First-principles data

Within optB88-vdW//rev-vdW-DF2, the reaction Ir(hfac)(CO)* → Ir(hfac)* + CO* on Ir(100) (hfac: hexafluoroacetylacetonate) (remark: the same calculation in rev-vdW-DF2 missed its lab check; a bond is so stretched that an adsorbate may be little more than its pieces; the barrier may be far too high, as the path may not begin at the reactant's lowest pose) is found to have a forward barrier Ea,fwd, referenced to the adsorbed reactant of 0.38 eV.